First-principles data

r2SCAN+rVV10 gives C14H8ClCrHgNO3 [P21] a mean electron effective mass of 3.60 electron masses.
r2SCAN+U+rVV10 gives Rb2KVI6 [R-3] a mean electron effective mass of 13.00 electron masses.
r2SCAN+rVV10 predicts that C12H8N2O4S2 [C2/c] has a mean electron effective mass of 11.00 electron masses.
r2SCAN+rVV10 predicts that CdBrF [P21/m] has a mean electron effective mass of 0.36 electron masses.
r2SCAN+rVV10 gives K2ReCl5F [I4mm] a mean electron effective mass of 14.00 electron masses.
r2SCAN+rVV10 predicts that NaSrBi [P-62m] has a mean electron effective mass of 0.10 electron masses.
r²SCAN predicts that Hf2ON2 [I4/mmm] has a mean electron effective mass of 0.37 electron masses.
r2SCAN+rVV10 predicts that Cs2ReBr5Cl [I4mm] has a mean electron effective mass of 2.30 electron masses.
r2SCAN+rVV10 gives (H3O)Br·2H2O [P1] a mean electron effective mass of 0.43 electron masses.
r2SCAN+U gives Na2Co(AsO4)(CO3) [P21/m] a mean electron effective mass of 1.20 electron masses.
r²SCAN predicts that RbNb3O8 [Pmmn] has a mean electron effective mass of 1.10 electron masses.
r2SCAN+rVV10 predicts that Rb2TlInSe4 [I-4] has a mean electron effective mass of 0.35 electron masses.